Simulation summary

reaction HfCp2Cl2* + H* → HfCpCl2* + CpH* on Si-terminated HfSi(210) (axes b < c < a); harmonic transition-state theory on rev-vdW-DF2 (remark: this method missed its lab check on barriers; the path may rise further; a lower path, on which other bonds change too, may exist; only an estimate, as no saddle converged); log10 of the forward rate constant in s⁻¹ (200 °C, per site at unit coverages): -1.8; log10 of the forward rate constant in s⁻¹ (300 °C, per site at unit coverages): 0.8; log10 of the forward rate constant in s⁻¹ (400 °C, per site at unit coverages): 2.6; log10 of the backward rate constant in s⁻¹ (300 °C, per site at unit coverages): -0.2
reaction Mo((CH3)3CN)2(N(CH3)2)2* → Mo((CH3)3CN)(N(CH3)2)2* + (CH3)3CN* on Si-terminated tetragonal MoSi2(112) precovered with 3.6 I per nm², lateral cell area: 1.65 nm²; harmonic transition-state theory on rev-vdW-DF2 (remark: this method missed its lab check on clean surfaces' barriers; the surface itself rearranges; may be too fast, as any rise to the separated fragments isn't counted); log10 of the forward rate constant in s⁻¹ (200 °C): -11.0; log10 of the forward rate constant in s⁻¹ (300 °C): -6.9; log10 of the forward rate constant in s⁻¹ (400 °C): -4.0; log10 of the reaction probability per collision from the gas (300 °C, if the layer doesn't block it): -9.4
CHC* → CH* + C* on N/Ir(111) (N precoverage = 5.8 nm⁻²), lateral cell area: 1.03 nm²; harmonic transition-state theory on rev-vdW-DF2 (remark: this method missed its lab check on clean surfaces' barriers; the layer rearranges into a higher form than its reference, and a lower one may exist); log10 of the forward rate constant in s⁻¹ (200 °C): -0.9; log10 of the forward rate constant in s⁻¹ (300 °C): 1.5; log10 of the forward rate constant in s⁻¹ (400 °C): 3.1
the reaction CN* → C* + N* on Mo(321) precovered with 9.0 C per nm², 1.11 nm² cell; harmonic transition-state theory on rev-vdW-DF2 (remark: this method missed its lab check on clean surfaces' barriers; the surface itself rearranges; the search may have missed a lower arrangement of the layer; may include a further rebuilding of the surface); log10 of the forward rate constant in s⁻¹ (200 °C): -2.3; log10 of the forward rate constant in s⁻¹ (300 °C): 0.4; log10 of the forward rate constant in s⁻¹ (400 °C): 2.2; log10 of the backward rate constant in s⁻¹ (300 °C, per site at unit coverages): -5.8
reaction Al(N(CH3)2)3* → Al(N(CH3)2)2* + N(CH3)2* on Al/Ni-terminated NiAl(110) precovered with 3.0 (Cp) per nm², lateral cell area: 1.64 nm²; harmonic transition-state theory on optB88-vdW//rev-vdW-DF2 (remark: the same calculation in rev-vdW-DF2 missed its lab check on clean surfaces' barriers; the layer rearranges into a higher form than its reference, and a lower one may exist; may be too fast, as any rise to the separated fragments isn't counted); log10 of the forward rate constant in s⁻¹ (200 °C): 2.2; log10 of the forward rate constant in s⁻¹ (300 °C): 3.5; log10 of the forward rate constant in s⁻¹ (400 °C): 4.4; log10 of the reaction probability per collision from the gas (300 °C, if the layer doesn't block it): -4.9
reaction Ru(C2H5)Cp(CO)2* → Ru(CH3CH)Cp(CO)2* + H* on Ru(0001) precovered with 5.0 O per nm², lateral cell area: 1.59 nm²; harmonic transition-state theory on optB88-vdW//rev-vdW-DF2 (remark: the same calculation in rev-vdW-DF2 missed its lab check on clean surfaces' barriers; may be too fast, as any rise to the separated fragments isn't counted); log10 of the forward rate constant in s⁻¹ (200 °C): 7.3; log10 of the forward rate constant in s⁻¹ (300 °C): 8.2; log10 of the forward rate constant in s⁻¹ (400 °C): 8.8
Al(CH3)2Cl* → Al(CH3)2* + Cl* on O-precovered, Al-terminated RuAl(100) (16.7 O/nm²), lateral cell area: 1.07 nm²; harmonic transition-state theory on RPBE//rev-vdW-DF2 (remark: the surface itself rearranges; the layer rearranges into a lower form than its reference; it may split as it lands; the layer has a lower arrangement that the search missed; counts from the reactant's rearranged layer; may be too fast, as any rise to the separated fragments isn't counted); log10 of the forward rate constant in s⁻¹ (200 °C): 9.7; log10 of the forward rate constant in s⁻¹ (300 °C): 10.2; log10 of the forward rate constant in s⁻¹ (400 °C): 10.6
elementary step Co(CO)3(NO)* → Co(CO)2(NO)* + CO* over the Si termination of CoSi2(111) in the presence of preadsorbed hydrogen (8.1 atoms/nm²), lateral cell area: 1.12 nm²; harmonic transition-state theory on optB88-vdW//rev-vdW-DF2 (remark: the same calculation in rev-vdW-DF2 missed its lab check on clean surfaces' barriers; the layer rearranges into a lower form than its reference; counts from the reactant's rearranged layer; the top may be too high, as its layer is in a higher form than the reactant's; may be too fast, as any rise to the separated fragments isn't counted); log10 of the forward rate constant in s⁻¹ (200 °C): 4.1; log10 of the forward rate constant in s⁻¹ (300 °C): 5.4; log10 of the forward rate constant in s⁻¹ (400 °C): 6.4
Si2H6* → SiH3SiH2* + H* on F-precovered, Si-terminated NbSi2(10-12) (16.3 F/nm²), lateral cell area: 1.53 nm²; harmonic transition-state theory on rev-vdW-DF2 (remark: this method missed its lab check on clean surfaces' barriers; the surface itself rearranges; it may split as it lands; the layer has a lower arrangement that the search missed; the layer rearranges into a higher form than its reference, and a lower one may exist; may include a further rebuilding of the surface); log10 of the forward rate constant in s⁻¹ (200 °C): -4.5; log10 of the forward rate constant in s⁻¹ (300 °C): -1.7; log10 of the forward rate constant in s⁻¹ (400 °C): 0.3
the reaction Mo(CO)5* → Mo(CO)4* + CO* on Mo/N-terminated β-Mo2N(001); harmonic transition-state theory on rev-vdW-DF2 (remark: this method missed its lab check on barriers; only an estimate, as no saddle converged); log10 of the forward rate constant in s⁻¹ (200 °C): 11.7; log10 of the forward rate constant in s⁻¹ (300 °C): 11.8; log10 of the forward rate constant in s⁻¹ (400 °C): 11.8
the reaction Al(CH3)Cl* → AlCl* + CH3* on Al/Rh-terminated RhAl(110) precovered with 5.9 Al(CH3) per nm², 1.01 nm² cell; harmonic transition-state theory on rev-vdW-DF2 (remark: this method missed its lab check on clean surfaces' barriers; the layer rearranges into a higher form than its reference, and a lower one may exist; a lower path, on which other bonds change too, may exist; only an estimate, as no saddle converged); log10 of the forward rate constant in s⁻¹ (200 °C): -24.4; log10 of the forward rate constant in s⁻¹ (300 °C): -17.9; log10 of the forward rate constant in s⁻¹ (400 °C): -13.3; log10 of the backward rate constant in s⁻¹ (300 °C, per site at unit coverages): -7.4
the reaction Ti(CH3)2Cp2* + H* → Ti(CH3)2(Cp)* + CpH* on N/Ti-terminated TiN(100); harmonic transition-state theory on r2SCAN+rVV10//rev-vdW-DF2 (remark: the same calculation in rev-vdW-DF2 missed its lab check on barriers; only an estimate, as no saddle converged); log10 of the forward rate constant in s⁻¹ (200 °C, per site at unit coverages): -4.6; log10 of the forward rate constant in s⁻¹ (300 °C, per site at unit coverages): -1.6; log10 of the forward rate constant in s⁻¹ (400 °C, per site at unit coverages): 0.6; log10 of the backward rate constant in s⁻¹ (300 °C, per site at unit coverages): -8.0
splitting of surface-bound (CH3)3CNH2 into surface-bound CH3C(CH2)(CH3)NH2 and H on the rhodium (111) surface already carrying 1.9 cyclopentadienyl ligands per square nanometer, lateral cell area: 1.57 nm²; harmonic transition-state theory on r2SCAN+rVV10//rev-vdW-DF2 (remark: the same calculation in rev-vdW-DF2 missed its lab check on clean surfaces' barriers; the slab's lower magnetic state isn't used; may be too fast, as any rise to the separated fragments isn't counted); log10 of the forward rate constant in s⁻¹ (200 °C): 5.7; log10 of the forward rate constant in s⁻¹ (300 °C): 6.9; log10 of the forward rate constant in s⁻¹ (400 °C): 7.7
reaction Hf(HCl)Cp(NH)Cl* → HfCp(NH)Cl* + HCl* on Hf/N-terminated HfN(100); harmonic transition-state theory on r2SCAN+rVV10//rev-vdW-DF2 (remark: the same calculation in rev-vdW-DF2 missed its lab check on barriers; only an estimate, as no saddle converged; a reactant or product has no intact minimum); log10 of the forward rate constant in s⁻¹ (200 °C): 10.3; log10 of the forward rate constant in s⁻¹ (300 °C): 10.6; log10 of the forward rate constant in s⁻¹ (400 °C): 10.9
elementary reaction TiF4(ads) + SiI3(ads) → TiF3(ads) + SiFI3(ads) on the Si/Ti-terminated (131) surface of C54-TiSi2 in the a < b < c setting; harmonic transition-state theory on optB88-vdW//rev-vdW-DF2 (remark: the same calculation in rev-vdW-DF2 missed its lab check on barriers; only an estimate, as no saddle converged); log10 of the forward rate constant in s⁻¹ (200 °C, per site at unit coverages): -3.4; log10 of the forward rate constant in s⁻¹ (300 °C, per site at unit coverages): -0.7; log10 of the forward rate constant in s⁻¹ (400 °C, per site at unit coverages): 1.2
the reaction Ta(N(CH3)2)5(NH3)* → Ta(N(CH3)2)5* + NH3* on N-terminated ε-TaN(10-11); harmonic transition-state theory on r2SCAN+rVV10//rev-vdW-DF2 (remark: the same calculation in rev-vdW-DF2 missed its lab check on barriers); log10 of the forward rate constant in s⁻¹ (200 °C): 10.0; log10 of the forward rate constant in s⁻¹ (300 °C): 10.1; log10 of the forward rate constant in s⁻¹ (400 °C): 10.3
the reaction Ni(CH2CHCH2)(Cp)* → Ni(CH2CHCH)(Cp)* + H* on Si-terminated NiSi2(111) precovered with 5.2 H per nm², 1.15 nm² cell; harmonic transition-state theory on r2SCAN+rVV10//rev-vdW-DF2 (remark: the same calculation in rev-vdW-DF2 missed its lab check on clean surfaces' barriers; may be too fast, as any rise to the separated fragments isn't counted); log10 of the forward rate constant in s⁻¹ (200 °C): 1.9; log10 of the forward rate constant in s⁻¹ (300 °C): 3.9; log10 of the forward rate constant in s⁻¹ (400 °C): 5.3; log10 of the reaction probability per collision from the gas (300 °C, if the layer doesn't block it): -0.1
the reaction SiHCl3* → SiCl3* + H* on Si-terminated MnP-type RhSi(011) (axes b < a < c) precovered with 10.1 F per nm², 1.58 nm² cell; harmonic transition-state theory on r2SCAN+rVV10//rev-vdW-DF2 (remark: the same calculation in rev-vdW-DF2 missed its lab check on clean surfaces' barriers; the surface itself rearranges; the layer rearranges into a lower form than its reference; the layer has a lower arrangement that the search missed; counts from the reactant's rearranged layer; the top may be too high, as its layer is in a higher form than the reactant's; may include a further rebuilding of the surface; may be too fast, as any rise to the separated fragments isn't counted); log10 of the forward rate constant in s⁻¹ (200 °C): 5.8; log10 of the forward rate constant in s⁻¹ (300 °C): 6.8; log10 of the forward rate constant in s⁻¹ (400 °C): 7.6
reaction MoF5* + Si* → MoF4* + SiF* on Si-terminated Mo5Si3(110); harmonic transition-state theory on r2SCAN+rVV10//rev-vdW-DF2 (remark: the same calculation in rev-vdW-DF2 missed its lab check on barriers; a much lower path may exist); log10 of the forward rate constant in s⁻¹ (200 °C, per site at unit coverages): -2.7; log10 of the forward rate constant in s⁻¹ (300 °C, per site at unit coverages): 0.2; log10 of the forward rate constant in s⁻¹ (400 °C, per site at unit coverages): 2.2; log10 of the backward rate constant in s⁻¹ (300 °C, per site at unit coverages): -5.6
elementary step cyclo[CCCH2CHCCHCH2CH]* → cyclo[CCCHCH2CHCCHCH]* + H* on the Pt(111) surface; harmonic transition-state theory on r2SCAN+rVV10//rev-vdW-DF2 (remark: the same calculation in rev-vdW-DF2 missed its lab check on barriers); log10 of the forward rate constant in s⁻¹ (200 °C): 3.2; log10 of the forward rate constant in s⁻¹ (300 °C): 5.0; log10 of the forward rate constant in s⁻¹ (400 °C): 6.3; log10 of the backward rate constant in s⁻¹ (300 °C, per site at unit coverages): 3.3
elementary step CH3NC(CH3)NCH2* → CH3NC(CH3)N* + CH2* over (Ni,Si)-terminated NiSi(010) indexed with b < a < c; harmonic transition-state theory on RPBE//rev-vdW-DF2; log10 of the forward rate constant in s⁻¹ (200 °C): 1.1; log10 of the forward rate constant in s⁻¹ (300 °C): 3.4; log10 of the forward rate constant in s⁻¹ (400 °C): 5.0; log10 of the backward rate constant in s⁻¹ (300 °C, per site at unit coverages): 0.2; log10 of the reaction probability per collision from the gas (300 °C): 0.0
reaction Al(CH3CH(CH2)CH3)I* → Al(CH3CH(CH2)CH3)* + I* on Al/Cu-terminated η2-CuAl(001) (axes b < c < a); harmonic transition-state theory on rev-vdW-DF2 (remark: this method missed its lab check on barriers); log10 of the forward rate constant in s⁻¹ (200 °C): 10.5; log10 of the forward rate constant in s⁻¹ (300 °C): 10.8; log10 of the forward rate constant in s⁻¹ (400 °C): 11.0; log10 of the backward rate constant in s⁻¹ (300 °C, per site at unit coverages): 10.1
reaction Ni(tmeda)Cl2* + Al(N(CH3)2)2* → Ni(tmeda)Cl* + Al(N(CH3)2)2Cl* on Al-terminated Ni2Al3(10-11), tmeda: tetramethylethylenediamine; harmonic transition-state theory on optB88-vdW//rev-vdW-DF2 (remark: the same calculation in rev-vdW-DF2 missed its lab check on barriers); log10 of the forward rate constant in s⁻¹ (200 °C, per site at unit coverages): 9.6; log10 of the forward rate constant in s⁻¹ (300 °C, per site at unit coverages): 10.4; log10 of the forward rate constant in s⁻¹ (400 °C, per site at unit coverages): 11.0; log10 of the backward rate constant in s⁻¹ (300 °C, per site at unit coverages): 1.8
CH3C(N)NCH2O* → CH3C(N)NCH2* + O* on Cu(111); harmonic transition-state theory on optB88-vdW//rev-vdW-DF2 (remark: the same calculation in rev-vdW-DF2 missed its lab check on barriers); log10 of the forward rate constant in s⁻¹ (200 °C): 6.8; log10 of the forward rate constant in s⁻¹ (300 °C): 7.9; log10 of the forward rate constant in s⁻¹ (400 °C): 8.6; log10 of the backward rate constant in s⁻¹ (300 °C, per site at unit coverages): 11.4